First-principles data

delafossite copper indium oxide, +1% equibiaxial strain in (10-10), other strain components zero; DFT (PBEsol); calculated smallest direct gap: 0.578 eV
trigonal AlN<sub>2</sub>Sc [P3m1], (0001)-plane biaxial strain: -1.5%; DFT (PBEsol); mean electronic relative permittivity: 5.928
hexagonal ReSeTe [P6<sub>3</sub>mc]; DFT (PBE) (remark: doubtful: it includes the strain energy of another functional's geometry); formation energy: 0.19 eV/atom
SrPbTi2O6 [P4mm]; DFT (PBEsol); formation energy: -2.85 eV/atom